First-principles data

* Cl at the Σ13 (510)[001] STGB in fcc Cu, one solute atom per 0.98 nm²: DFT (PBEsol) (remark: only its sign in r2SCAN was checked against measurements) change in ideal work of separation per segregant atom, Rice-Wang thermodynamic model, segregant remaining at its as-fractured site (negative if embrittling) -2.64 eV
* O at the Σ5 (001) twist grain boundary in fcc Ir, one solute atom per 0.74 nm²: RPBE (remark: only its sign in r2SCAN was checked against measurements) Rice-Wang change in cleavage work per impurity atom (negative when embrittling), impurity at its minimum-energy site on either cleaved surface -2.57 eV
* Si at the Σ5 (001) twist boundary in face-centred cubic Rh, one solute atom per 0.72 nm²: DFT (PBEsol) (remark: only its sign in r2SCAN was checked against measurements) change in ideal work of separation per segregant atom, Rice-Wang thermodynamic model, segregant remaining at its as-fractured site (negative if embrittling) 0.02 eV
* Al atom at the Σ3 twist boundary on the (110) plane of bcc Mo, one solute atom per 0.84 nm²: RPBE (remark: only its sign in r2SCAN was checked against measurements) Rice-Wang change in cleavage work per impurity atom (negative when embrittling), impurity at its minimum-energy site on either cleaved surface -0.75 eV
* Ti substituting for Al at the Σ3 (112)[11̄0] symmetric tilt grain boundary in RhAl with the CsCl structure, one solute atom per 0.87 nm²: r2SCAN meta-GGA (remark: not checked against measurements) Rice-Wang change in cleavage work per impurity atom (negative when embrittling), impurity at its minimum-energy site on either cleaved surface -0.20 eV, change in ideal work of separation per area, solute in its most stable free-surface site on either side -0.04 J m⁻², free-surface segregation energy ΔE_seg^FS in RhAl, relative to the solute on a substitutional bulk site, for the most stable site on either fracture surface (negative = segregation favored) -0.42 eV
* cobalt at the coincidence-lattice interface of copper (111) with the titanium-terminated (111) face of TiN, one solute atom per 0.66 nm², matched at 4:3 surface cells, rotated by 30°, TiN strained by -2.4% and -2.4%: r2SCAN meta-GGA (remark: this method missed its lab check; an idealized interface, with no sites tried inside the TiN; the conductor would break within itself first) solute-induced change in the work of separation per solute atom in the Rice-Wang model, solute on the TiN side after fracture (negative = embrittling) 0.46 eV, W_sep(segregated) − W_sep(clean) per unit area, solute on the TiN fracture surface 0.11 J m⁻²
* P substituting for Si at the coincidence interface of Si-terminated CoSi2(111) with Ta-terminated WC-type TaN(0001), one solute atom per 0.86 nm², matched at 7:12 surface cells, rotated by 10.9°, TaN strained by -2.2% and -2.2%: DFT (PBEsol) (remark: the same calculation in r2SCAN missed its lab check; an idealized interface, with no sites tried inside the TaN; the conductor would break within itself first) solute-induced change in the work of separation per solute atom in the Rice-Wang model, solute on the CoSi₂ side after fracture (negative = embrittling) -0.23 eV
* Mg segregant at the Ta-terminated Cu(111)/WC-type TaN(0001) coincidence interface, one solute atom per 0.66 nm², matched at 4:3 surface cells, rotated by 30°, TaN strained by -0.6% and -0.6%: DFT (PBEsol) (remark: the same calculation in r2SCAN missed its lab check; an idealized interface, with no sites tried inside the TaN; the conductor would break within itself first) solute-induced change in the work of separation per solute atom in the Rice-Wang model, solute on the TaN side after fracture (negative = embrittling) -0.57 eV
* tungsten at the coincidence-lattice interface of iridium (111) with the titanium-terminated (111) face of TiN, one solute atom per 1.02 nm², matched at 16:13 surface cells, rotated by 13.9°, TiN strained by 0.8% and 0.8%: DFT (PBEsol) (remark: the same calculation in r2SCAN missed its lab check; an idealized interface, with no sites tried inside the TiN; the conductor would break within itself first) solute-induced change in the work of separation per solute atom in the Rice-Wang model, solute on the TiN side after fracture (negative = embrittling) 4.10 eV
* Cl substituting for Al at the Σ5 (310)[001] symmetric tilt grain boundary in L1_2-Al₃Sc, one solute atom per 1.06 nm²: r2SCAN meta-GGA (remark: not checked against measurements) Rice-Wang change in cleavage work per impurity atom (negative when embrittling), impurity at its minimum-energy site on either cleaved surface -2.66 eV, change in ideal work of separation per area, solute in its most stable free-surface site on either side -0.40 J m⁻², free-surface segregation energy ΔE_seg^FS in Al₃Sc, relative to the solute on a substitutional bulk site, for the most stable site on either fracture surface (negative = segregation favored) -4.74 eV
* interfacial boron interstitial in coincidence-matched Al₃Sc(111)/Ti(0001), one solute atom per 0.87 nm², matched at 1:4 surface cells, rotated by 0°, Ti strained by -1.6% and -1.6%: RPBE (remark: the same calculation in r2SCAN missed its lab check; an idealized interface, with no sites tried inside the Ti; a lower, rearranged form isn't counted; the conductor would break within itself first) Rice-Wang ΔW_sep per solute, solute retained on the cleaved Ti surface (< 0 embrittling) -0.56 eV
* W substituting for Al at the (112)[1-10] symmetric tilt grain boundary in θ-CuAl2, one solute atom per 0.83 nm²: DFT (PBEsol) (remark: not checked against measurements; the fracture surfaces are metastable) Rice-Wang change in cleavage work per impurity atom (negative when embrittling), impurity at its minimum-energy site on either cleaved surface 0.18 eV
* interstitial N at the metastable form of the coincidence interface of NiAl(110) with N-terminated wurtzite AlN(000-1), one solute atom per 0.93 nm², matched at 8:11 surface cells, rotated by 12.4°, AlN strained by 3.7% and -2.7%: RPBE (remark: the same calculation in r2SCAN missed its lab check; an idealized interface, with no sites tried inside the AlN; the clean interface may be only metastable; the conductor would break within itself first; the fracture surfaces are metastable) solute-induced change in the work of separation per solute atom in the Rice-Wang model, solute on the NiAl side after fracture (negative = embrittling) -0.57 eV
* silicon at the coincidence-lattice interface between Cu(111) and the C-terminated (1̄1̄1̄) face of cubic 3C-SiC, one solute atom per 0.72 nm², matched at 13:9 surface cells, rotated by 13.9°, SiC strained by -1.4% and -1.4%: RPBE (remark: the same calculation in r2SCAN missed its lab check; an idealized interface, with no sites tried inside the SiC; includes a transfer of charge that parted faces wouldn't have) solute-induced change in the work of separation per solute atom in the Rice-Wang model, solute on the SiC side after fracture (negative = embrittling) -0.66 eV
* Mn impurity at the (101̄3) symmetric tilt boundary with [12̄10] tilt axis in hexagonal close-packed Ru, one solute atom per 0.67 nm²: DFT (PBEsol) (remark: only its sign in r2SCAN was checked against measurements) Rice-Wang change in cleavage work per impurity atom (negative when embrittling), impurity at its minimum-energy site on either cleaved surface -0.24 eV
* Ru-site Mn at the commensurate RuAl(110)/TiN(111) heterointerface, N-terminated on the TiN side, one solute atom per 1.64 nm², matched at 13:21 surface cells, rotated by 11.3°, TiN strained by 1.7% and -1.2%: RPBE (remark: the same calculation in r2SCAN missed its lab check; an idealized interface, with no sites tried inside the TiN) solute-induced change in the work of separation per solute atom in the Rice-Wang model, solute on the RuAl side after fracture (negative = embrittling) 0.30 eV
* interstitial C solute at the [001] Σ5 (310) symmetric tilt grain boundary in C1 NiSi₂, one solute atom per 0.92 nm²: DFT (PBEsol) (remark: not checked against measurements; the fracture surfaces are metastable; the cut leaves faces that lie above the crystal's plain ones) change in ideal work of separation per segregant atom, Rice-Wang thermodynamic model, segregant remaining at its as-fractured site (negative if embrittling) 0.26 eV
* N at the coincidence interface of Ir(111) with β-Si3N4(0001), one solute atom per 1.60 nm², matched at 25:3 surface cells, rotated by 30°, Si3N4 strained by 3.2% and 3.2%: DFT (PBEsol) (remark: the same calculation in r2SCAN missed its lab check; an idealized interface, with no sites tried inside the Si3N4) Rice-Wang ΔW_sep per solute, solute retained on the cleaved Ir surface (< 0 embrittling) -0.83 eV
* substitutional Cl on Ni sites at the (111) twin boundary of MnP-type NiSi, one solute atom per 1.14 nm²: DFT (PBEsol) (remark: not checked against measurements; the cut leaves faces that lie above the crystal's plain ones) change in ideal work of separation per segregant atom, Rice-Wang thermodynamic model, segregant remaining at its as-fractured site (negative if embrittling) -4.13 eV
* Ru(0001)/β-Si₃N₄(0001) CSL heterointerface containing O, one solute atom per 1.58 nm², matched at 25:3 surface cells, rotated by 30°, Si3N4 strained by 2.6% and 2.6%: r2SCAN meta-GGA (remark: this method missed its lab check; an idealized interface, with no sites tried inside the Si3N4; includes a transfer of charge that parted faces wouldn't have) solute-induced change in the work of separation per solute atom in the Rice-Wang model, solute on the Si₃N₄ side after fracture (negative = embrittling) 1.43 eV, W_sep(segregated) − W_sep(clean) per unit area, solute on the Si₃N₄ fracture surface 0.14 J m⁻²
* B substituting for Si at the coincidence interface of B20 CoSi(001) with Ta-terminated WC-type TaN(0001), one solute atom per 1.54 nm², matched at 8:21 surface cells, rotated by 0°, TaN strained by -0.5% and -1.5%: DFT (PBEsol) (remark: the same calculation in r2SCAN missed its lab check; an idealized interface, with no sites tried inside the TaN; the interface was relaxed in a higher electronic state; the conductor would break within itself first) solute-induced change in the work of separation per solute atom in the Rice-Wang model, solute on the CoSi side after fracture (negative = embrittling) 1.25 eV
* P in place of Si at the Σ3 (112)[11̄0] symmetric tilt boundary of CaF2-structure CoSi₂, one solute atom per 1.04 nm²: RPBE (remark: not checked against measurements; the fracture surfaces are metastable) Rice-Wang change in cleavage work per impurity atom (negative when embrittling), impurity at its minimum-energy site on either cleaved surface -0.72 eV
* ruthenium at the coincidence-lattice interface of rhodium (111) with the titanium-terminated (111) face of TiN, one solute atom per 1.00 nm², matched at 16:13 surface cells, rotated by 13.9°, TiN strained by -0.4% and -0.4%: DFT (PBEsol) (remark: the same calculation in r2SCAN missed its lab check; an idealized interface, with no sites tried inside the TiN; the conductor would break within itself first) Rice-Wang ΔW_sep per solute, solute retained on the cleaved Rh surface (< 0 embrittling) -0.18 eV
* interstitial C at the (131) twin boundary in C54 TiSi2, one solute atom per 0.73 nm², with a the shortest axis and c the longest: r2SCAN meta-GGA (remark: not checked against measurements) change in ideal work of separation per segregant atom, Rice-Wang thermodynamic model, segregant remaining at its as-fractured site (negative if embrittling) 0.06 eV, change in work of separation per area, solute retained at the site exposed by cleavage 0.01 J m⁻², free-surface segregation energy from an interstitial site in bulk TiSi₂ (negative if bound), solute left where the cleavage finds it -1.23 eV